Simulation summary

- monoclinic strontium metavanadate [C2/m], +2.4% (010) biaxial strain, out-of-plane dimension fixed: r2SCAN meta-GGA (remark: without LO-TO splitting) ω$_{max}$(Γ) 950 1/cm
- trigonal MgCd$_{2}$STe$_{2}$ [P3m1]: PET-MAD-S 1.6 (machine-learned potential) (remark: without LO-TO splitting) ω$_{max}$(Γ) 279 1/cm
- β-cristobalite aluminum orthophosphate: PBEsol+U (remark: without LO-TO splitting) ω$_{max}$(Γ) 1167 1/cm
- SrHfIrAl [F-43m]: r2SCAN meta-GGA (remark: without LO-TO splitting) ω$_{max}$(Γ) 270 1/cm